Calculated properties

Crystal & Space group & Case & Functional & Remark & Result \\
\hline
intermetallic Zr$_2$Ti$_2$IrCu & Pmm2, orthorhombic & superlattice with 2/2 periodicity & MACE-MPA-0 (machine-learned potential) & - & G$_H$ 34.80 GPa; Young's modulus E in the Hill approximation 95.75 GPa; Poisson's ratio (Voigt–Reuss–Hill average) 0.376; polycrystalline longitudinal elastic wave velocity v$_l$ 4.557 km/s; polycrystalline transverse sound velocity 2.034 km/s; elastic Debye temperature θ$_D$ 262.9 K \\
MgZnS2 & P3m1 & 1 + 1 superlattice & CHGNet 0.3.0 (machine-learned potential) & - & G$_H$ 7.84 GPa; Young's modulus E in the Hill approximation 22.38 GPa; Poisson's ratio (Voigt–Reuss–Hill average) 0.428; polycrystalline longitudinal elastic wave velocity v$_l$ 4.583 km/s; polycrystalline transverse sound velocity 1.630 km/s; elastic Debye temperature θ$_D$ 197.9 K \\
intermetallic Cr$_2$Ga & I4/mmm, tetragonal & - & PET-OMat-S (machine-learned potential) & - & G$_H$ 86.38 GPa; Young's modulus E in the Hill approximation 212.6 GPa; C$_{11}$ 230.5 GPa; C$_{12}$ 88.49 GPa; C$_{13}$ 87.33 GPa; C$_{33}$ 198.1 GPa \\
SrLaNO & R3m, rhombohedral & - & MACE-MPA-0+D3(BJ) (machine-learned potential) & - & G$_H$ 59.03 GPa; Young's modulus E in the Hill approximation 147.4 GPa; C$_{11}$ 186.7 GPa; C$_{12}$ 58.16 GPa; C$_{13}$ 53.60 GPa; C$_{33}$ 177.0 GPa \\
intermetallic ScTiAu$_2$ & Pmm2, orthorhombic & superlattice with 3/3 periodicity & SevenNet-l3i5 (machine-learned potential) & - & G$_H$ 21.84 GPa; Young's modulus E in the Hill approximation 61.50 GPa; Poisson's ratio (Voigt–Reuss–Hill average) 0.408; polycrystalline longitudinal elastic wave velocity v$_l$ 3.606 km/s; polycrystalline transverse sound velocity 1.421 km/s; elastic Debye temperature θ$_D$ 180.7 K \\
intermetallic Zr$_2$Ti$_2$Mn$_3$Rh & P4mm, tetragonal & superlattice with 2/2 periodicity & PET-OMat-S (machine-learned potential) & doubtful: it relaxed to a cell whose proportions differ from the given one's by over 8% & G$_H$ 53.54 GPa; Young's modulus E in the Hill approximation 143.3 GPa; highest Γ-point phonon frequency of the simulation cell 291.9 cm⁻¹; Poisson's ratio (Voigt–Reuss–Hill average) 0.339; polycrystalline longitudinal elastic wave velocity v$_l$ 5.417 km/s; polycrystalline transverse sound velocity 2.676 km/s \\
BaSrMg$_2$P$_2$H$_2$ & P3m1, trigonal & superlattice with 1/1 periodicity & PET-OMat-S (machine-learned potential) & - & G$_H$ 27.06 GPa; Young's modulus E in the Hill approximation 65.99 GPa; C$_{11}$ 101.3 GPa; C$_{12}$ 44.06 GPa; C$_{13}$ 23.60 GPa; C$_{33}$ 33.44 GPa \\
SrNiRuSi2 & I-4m2 & - & SevenNet-0 (machine-learned potential) & - & G$_H$ 36.14 GPa; Young's modulus E in the Hill approximation 94.70 GPa; C$_{11}$ 161.4 GPa; C$_{12}$ 64.84 GPa; C$_{13}$ 59.98 GPa; C$_{33}$ 90.36 GPa \\